Crystal	Symmetry	Theory	Energy relative to the P3m1 structure [meV/atom]
3C-SiC	#216	Tersoff (force field)	-489.9